monoclinic Fr2Au6Se3S (Cm, no. 8)
functional: rev-vdW-DF2
remark: doubtful: it includes the strain energy of another functional's geometry
mixing energy relative to FrAu3Se2 and FrAu3S2 in the P-3m1 structure: 1.5 meV per atom